First-principles data

BaBiS₂F in P4/nmm; PET-MAD-S 1.6+D3(BJ) (machine-learned potential) (remark: without LO-TO splitting); top zone-centre optical mode 377 1/cm
copper gallium sulfide in P3m1; r2SCAN meta-GGA; average DOS within approximately ±0.2 eV of the Fermi level 0.064 states/eV per atom
HgZnSTe in R3m, under uniaxial strain of +1.5% in the [112̄0] direction; Stillinger-Weber (force field); E(ε) − E(0) 1.070 meV atom⁻¹; tension-positive uniaxial stress 0.847 GPa
Mg2Sn3S4Se in Imm2; PET-OMat-S (machine-learned potential); atomic volume 23.1 Å^3/atom
BaSrRuTiO6 in P4/nmm; r2SCAN meta-GGA (remark: doubtful: it includes the strain energy of another functional's geometry); configurational energy (F4̄3m ordering taken as zero) 13.24 meV atom⁻¹
Ta4Nb3C7 in R-3m, +1.5% biaxial strain in the (0001) plane; GGA-PBEsol; lattice parameter a 3.189 Å; length of lattice vector c 53.28 Å; crystal density 11.54 g/cm3; average nearest-neighbor distance 2.228 Å; minimum first-shell distance around C 2.218 Å; longest C bond length in the first coordination shell 2.250 Å
MgCo2O4 in Pmmn, -3.6% biaxial strain in the (100) plane; GGA-PBE; CBM effective mass 1.13 mₑ
Mn₂SbBi in P6̄m2; r2SCAN meta-GGA; net spin moment 1.85 μB per atom